Computed values

At the PBEsol at r2SCAN's lattice level, N on Al's site in wurtzite AlN (space group P63mc) (charge +1, Cs symmetry, atom: the defect's N, with 3 N as neighbours) shows an Einstein frequency along the stiffest axis (all other atoms fixed) of 715 cm-1.